First-principles data

e + AsO2F → O + AsOF+ + 2e (dissociative ionization, gas phase) was studied in B2GP-PLYP-D3(BJ)//ωB97X-D3(BJ) (remark: not checked against measurements), where its thermochemical reaction threshold ΔE(0 K) equals 14.02 eV.
the gas-phase dissociative electron attachment e⁻ + 1-C4F8 → CF3CFCFCF2 + F⁻ (parent molecule: octafluoro-1-butene) was studied in ωB97M-V//ωB97X-D3(BJ) (remark: not checked against measurements), where its thermochemical reaction threshold ΔE(0 K) equals 1.19 eV.
the electron-induced loss of a singly charged bromine cation from gas-phase MnOBr2 leaving neutral MnOBr and 2 free electrons was studied in r2SCAN-D4//ωB97X-D3(BJ) (remark: not checked against measurements), where its thermochemical reaction threshold ΔE(0 K) equals 14.81 eV.
Within r2SCAN-D4//ωB97X-D3(BJ), dissociative electron attachment to gas-phase InH2F yielding InH2⁻ + F (remark: not checked against measurements) is found to have a thermochemical reaction threshold ΔE(0 K) of 3.74 eV.
the gas-phase dissociative electron attachment e⁻ + TeH(NHMe) → TeH + NHMe⁻ was studied in r2SCAN-D4//ωB97X-D3(BJ) (remark: not checked against measurements), where its thermochemical reaction threshold ΔE(0 K) equals 1.44 eV.
Within CCSD(T)//ωB97X-D3(BJ), dissociative electron capture by gaseous SeOF4 to give SeF4 + O⁻ (remark: not checked against measurements) is found to have a thermochemical reaction threshold ΔE(0 K) of 0.60 eV.
dissociative electron attachment to gas-phase SbCl2 yielding SbCl⁻ + Cl was studied in r2SCAN-D4//ωB97X-D3(BJ) (remark: not checked against measurements), where its thermochemical reaction threshold ΔE(0 K) equals 1.81 eV.
Within r2SCAN-D4//ωB97X-D3(BJ), the formation of the MoF4⁺/Cl⁻ ion pair in electron collisions with free MoF4Cl molecules (remark: not checked against measurements) is found to have a thermochemical reaction threshold ΔE(0 K) of 8.63 eV.